DFT results

HSE predicts that rhombohedral K3RbBeP2 in No. 160 (remark: doubtful: it includes the strain energy of another functional's geometry) has a Rb4BeP2–K4BeP2 mixing energy (R-3m endmembers as reference) of 5.478 meV atom⁻¹.